Task: estimate the DFT-r2SCAN result for neutral Va_F (3-fold site) in cotunnite-type MnF2 (calculated in a cell of 24 atoms) (remark: not the ground state).
Answer: total spin magnetic moment of the cell 39 Bohr magnetons and maximum local spin moment 4.479 Bohr magnetons

Task: estimate the DFT-PBEsol result for neutral Va_Ga in La8AgGa2 (P-1) (calculated in a cell of 33 atoms).
Answer: electronic DOS in a window of about ±0.4 eV centered on the Fermi energy 1.218 states/eV per atom

Task: estimate the DFT-PBEsol result for a (10-10)-oriented ZrRh3Ge2 surface (P63/mmc) (d_slab = 3.7 Å).
Answer: E_surf 2.01 J m⁻²

Q: What does DFT (LDA) give for a (110)-oriented CoNiCu3Al5 surface (P4mm) (d_slab = 6.2 Å)?
A: The computed band gap is 0.00 eV.

Task: estimate the MS0 result for Sr2Ir2Sn (C2/c).
Answer: electronic DOS in a window of about ±0.2 eV centered on the Fermi energy 0.257 states/eV per atom

Task: estimate the DFT-r2SCAN result for coesite (SiO2).
Answer: formation energy per atom -3.01 eV atom⁻¹
When SiO2 (C2/c) is measured, the formation enthalpy is -907.6 kJ/mol, or -3.136 eV/atom (coesite, 298 K, assessed for consistency with phase equilibria).

Q: What does DFT-r2SCAN give for neutral Va_Se in CdZn2SSe2 (I-4m2) (calculated in a cell of 30 atoms)?
A: The average displacement of first-nearest-neighbor atoms away from the defect site is -0.167 Å and the largest displacement of a host atom is 0.724 Å.

Q: What does DFT-HSE06 give for zincblende CdS?
A: The computed largest energy gap near the Fermi level is 2.130 eV and the computed highest occupied to lowest unoccupied eigenvalue gap is 2.130 eV.
When CdS (F-43m) is measured, the band gap is 2.42 eV (sphalerite, 298 K).

Q: What does PET-OMAD-S (machine-learned potential) give for a (001)-oriented HfTa4C5 surface (I4/m) (d_slab = 8.9 Å)?
A: The E_surf is 1.67 J m⁻².

Q: What does r²SCAN+SOC give for Pt2Ag (P21/m)?
A: The electronic DOS in a window of about ±0.4 eV centered on the Fermi energy is 0.854 states/eV per atom.

Q: What does DFT-r2SCAN give for a (010)-oriented RuPtO4 surface (P21/c) (d_slab = 6.7 Å)?
A: The electronic DOS in a window of about ±0.2 eV centered on the Fermi energy is 0.766 states/eV per atom.

Task: estimate the DFT-r2SCAN result for RbCaVI4Cl2 (C2).
Answer: maximum local spin moment 1.947 Bohr magnetons and ΔH_mix relative to RbCaVCl6 (P312) and RbCaVI6 (P312) -24.71 meV/atom

Task: estimate the r²SCAN+rVV10 result for the (101) surface of Cu2CoBr4 (I-42m) (14.8 Å film).
Answer: maximum local spin moment 2.467 Bohr magnetons

Task: estimate the DFT-HSE06 result for neutral Va_Pt (12-fold site) in CaPt5Sb (P-1) (42-atom supercell, referenced to the pure elements) (remark: doubtful: it includes the strain energy of another functional's geometry).
Answer: formation enthalpy 0.34 eV

Task: estimate the DFT (LDA) result for neutral Pt_Hf in MgHfPtPd (F-43m) (32-atom supercell, referenced to the pure elements) (remark: doubtful: it includes the strain energy of another functional's geometry).
Answer: formation enthalpy 1.51 eV

Q: What does mBEEF give for neutral Va_W (site 2 of 2) in NbW2SnS8 (P3m1) (36-atom supercell, referenced to the pure elements) (remark: doubtful: it includes the strain energy of another functional's geometry)?
A: The formation enthalpy is 4.75 eV.